crystal  symmetry  method  mean distance from the Li site to its 2 nearest neighbours [Å]
Li₂InGaO₄  P2/m  DFT-PBEsol  2.184
InLi₇O₄  C2/m  DFT-PBEsol  1.835